Formula; Symmetry; System; Theory; Remark; Result
trigonal S1 Se5 Zr3; P3m1; +2% (0001) biaxial strain; GFN1-xTB (tight binding); doubtful: it relaxed to a cell whose proportions differ from the given one's by over 8%; V/N 24.5 Å3/atom
cubic Al1 Cu2 Ir1; F-43m; -; DFT (LDA); -; V/N 12.4 Å3/atom
monoclinic Ba5 Se4 Sr1 Te2; C2/m; -; DFT-r2SCAN; -; V/N 38.0 Å3/atom
rhombohedral Cd4 Hg1 Se1 Te4; R3m; -; DFT-PBEsol; without LO-TO splitting; top zone-centre optical mode 180 cm-1
trigonal As1 Bi1 O6 Sr1; P312; -1.2% (0001) biaxial strain; DFT-r2SCAN; -; min. optical phonon freq. at Γ (imag. as negative) 108.6 cm-1
hexagonal N3 Nb1 Ta2; P63/mmc; -; BEEF-vdW; -; mean density of states in a window of roughly ±0.4 eV centred on EF 0.282 states/eV per atom
tetragonal As1 Ba1 Pt2; I-42d; -1% strain applied along the [110] axis; DFT-PBEsol; -; "energy difference ΔE with respect to the unstrained lattice 0.267 meV/atom; uniaxial tensile stress (negative in compression) -0.312 GPa"
rhombohedral Au1 Ba1 In1 Zn1; R3m; -; DFT-PBEsol; -; "mean density of states in a window of roughly ±0.2 eV centred on EF 0.744 states/eV per atom; average Fermi velocity 3.886 10⁵ m/s"
Hg2Zn4TeSSe4; C2; +1.2% shear strain between [100] and [010]; DFT-HSE06; -; min. optical phonon freq. at Γ (imag. as negative) 24.93 cm-1
orthorhombic B4 Ta2 Ti1 Zr1; Pmm2; -; TPSS; -; V/N 11.6 Å3/atom
orthorhombic Nb1 W2; Cmcm; -; DFT-HSE06; -; mean density of states in a window of roughly ±0.2 eV centred on EF 0.361 states/eV per atom
Ti2Pt3; I4/mmm; -; DFT-PBEsol; -; V/N 15.0 Å3/atom
SnZn3Se2STe; Cm; -; PET-MAD-S 1.6 (machine-learned potential); -; ΔEf -0.60 eV atom⁻¹
rhombohedral barium hexafluorogermanate; R-3m; -; DFT-r2SCAN; -; ΔEf -3.38 eV atom⁻¹
orthorhombic Au4 Ba2 Cd2 Li1 Zn1; C222; -; DFT-HSE06; -; calculated bandgap energy 0.00 eV
trigonal Al2 Cd1 Pd9; P-3m1; -; DFT-PBEsol; -; calculated bandgap energy 0.00 eV
tetragonal silver gallium sulfide; -; +0.75% strain applied along the [001] axis; PET-MAD-S 1.6 (machine-learned potential); -; min. optical phonon freq. at Γ (imag. as negative) 40.43 cm-1
orthorhombic Mg1 S4 Si1 Zn1; Imma; -; PET-OMat-S (machine-learned potential); -; bulk modulus B 79 GPa
monoclinic Cs2 Ga1 In1 Se4; C2; -; DFT (LDA); -; V/N 33.0 Å3/atom
rhombohedral Hg4 S1 Se1 Te2; R3m; -; DFT-PBEsol; without LO-TO splitting; top zone-centre optical mode 235 cm-1
tetragonal Pb1 Sb1 Ti2 Zr2; I4mm; -; DFT (LDA); -; mean density of states in a window of roughly ±0.2 eV centred on EF 0.832 states/eV per atom
YGdAl4; F-43m; -; PET-OMat-S (machine-learned potential); -; V/N 20.5 Å3/atom
orthorhombic Mg4 O3 S1; Amm2; -; DFT-HSE06; -; V/N 14.7 Å3/atom
orthorhombic Be1 Cd1 O2; Pmn21; -; DFT-HSE06; -; V/N 10.3 Å3/atom